compound & system & method & remark & s contribution to the local spin moment in the PAW sphere [electrons] & p-orbital spin population in the atom's PAW sphere [electrons] & atomic d spin population ρd within the PAW radius [electrons] \\
\hline
amorphous InGaZnO4 of low density (5.24 g/cm³) & In atom (neighbours O at 2.07, 2.10, 2.13, 2.16 and 2.32 Å; nearest metal Zn at 2.97 Å; 4.09 Å from the defect) at an O vacancy holding two H (charge +1; as one H on metal and a hydroxyl; the missing O was bonded to 1 In, 1 Ga and 1 Zn; nearest metals Ga at 1.7 Å, Zn at 2.0 Å, Zn at 2.9 Å, In at 3.0 Å and In at 3.6 Å) & LAK on r2SCAN geometries & a learned potential made the glass & 0.007 & 0.002 & 0.000 \\